Within rVV10, a nanosheet of SnMnS4 (#10) (N = 3 layers) is found to have a workfunction of 6.2 eV.
The point defect V_Mn^{0} (site 2 of 3) in AlMn5 (#65) (36-atom host supercell, Mn-rich regime) was studied in PET-OMat-S (machine-learned potential), where its ΔEf equals 1.3 eV.
Within PBEsol, the point defect Ca_Pt^{0} (4-fold site) in Ga4CuPt3Ca2 (#115) (vs. pure elements, 30 atoms/cell) is found to have a ΔEf of 2.3 eV.
Within DD-r²SCANH, Al3GaIn3P7 (#8) is found to have a calculated largest energy gap near the Fermi level of 2.024 eV and a calculated energy gap between occupied and unoccupied states of 2.024 eV.